Simulation summary

LiSi6S (R-3m)
functional: a calculation of masses (PBEsol's bands fitted to HSE06's, without spin-orbit coupling)
complexity factor of the electrons in HSE06: 13.9
density-of-states mass of the electrons in HSE06: 2.07 mₑ
electron mass in HSE06, in the lightest direction: 0.25 mₑ
electron mass in HSE06, in the heaviest direction: 3.69 mₑ
least vertical distance from the electrons' band to the next, near its edge, in HSE06: 0.19 eV
assured complexity factor of the electrons in HSE06: 13.9

Zn2GeSe4 (I-42m)
functional: a calculation of masses (PBEsol's bands fitted to HSE06's, with spin-orbit coupling)
complexity factor of the electrons in HSE06: 1.3
density-of-states mass of the electrons in HSE06: 0.45 mₑ
electron mass in HSE06, in the lightest direction: 0.33 mₑ
electron mass in HSE06, in the heaviest direction: 0.55 mₑ
least vertical distance from the electrons' band to the next, near its edge, in HSE06: 0.93 eV
assured complexity factor of the electrons in HSE06: 0.9

MgAlTe2Br (P3m1)
functional: a calculation of masses (PBEsol's bands fitted to HSE06's, with spin-orbit coupling)
complexity factor of the electrons in HSE06: 10.0
density-of-states mass of the electrons in HSE06: 1.87 mₑ
electron mass in HSE06, in the lightest direction: 0.29 mₑ
electron mass in HSE06, in the heaviest direction: 2.10 mₑ
least vertical distance from the electrons' band to the next, near its edge, in HSE06: 0.46 eV
assured complexity factor of the electrons in HSE06: 10.0

Ca2ZnN2 (I4/mmm)
functional: HSE06
complexity factor of the electrons in HSE06: 8.5
density-of-states mass of the electrons in HSE06: 4.95 mₑ
electron mass in HSE06, in the lightest direction: 0.80 mₑ
assured complexity factor of the electrons in HSE06: 8.5
assured density-of-states mass of the electrons in HSE06: 4.95 mₑ
complexity factor of the holes in HSE06: 1.6